Computed values

fluorinated rutile GeO2(110), with 5.6 terminal F and 5.6 bridging F per nm², etch step *GeF + HCl(g) → *GeF-Cl + H (on 1 O) (HCl splitting its H-Cl bond), 1.07 nm² cell
functional: r2SCAN+rVV10
remark: other bonds change too; sensitive to the slab's thickness; charges from the smooth valence density
Bader charge QB (reacting O, TS): -1.24 e
Bader charge QB (reacting Ge, TS): 2.42 e
Bader charge QB (reacting Cl, TS): -0.34 e
Bader charge QB (reacting H, TS): 0.48 e

bare amorphous Al2O3, etch step CF4(g) → CF3 (on 1 Al and 1 O) + F (on 1 Al) (CF4 breaking its C-F bond), 1.11 nm² cell
functional: r2SCAN+rVV10
remark: one patch of a glass that a learned potential made; charges from the smooth valence density
Bader charge QB (reacting O, TS): -1.45 e
Bader charge QB (reacting Al, TS): 2.49 e
Bader charge QB (reacting C, TS): 2.42 e
Bader charge QB (reacting F, TS): -0.72 e